Calculated properties

| Formula | Method | Remark | Thermochemical threshold energy at 0 K [eV] |
|---|---|---|---|
| the gas-phase dissociative ionization e⁻ + La(iPrCp)3 → La(iPrCp)2⁺ (rearranged) + iPrCp + 2 e⁻ | r²SCAN-D4//ωB97X-D3(BJ) | not checked against measurements | 8.21 |
| gas-phase ion-pair formation e⁻ + GeMe3(OAc) → GeMe3⁺ + OAc⁻ + e⁻ | r²SCAN-D4//ωB97X-D3(BJ) | not checked against measurements | 7.54 |
| gas-phase dissociative ionization e⁻ + Hf(NMe2)3(OiPr) → Hf(NMe2)3⁺ + OiPr + 2 e⁻ | ωB97M-V//ωB97X-D3(BJ) | not checked against measurements | 10.65 |
| dissociative electron attachment to gas-phase PtI4 yielding PtI3⁻ + I | r²SCAN-D4//ωB97X-D3(BJ) | not checked against measurements | -2.18 |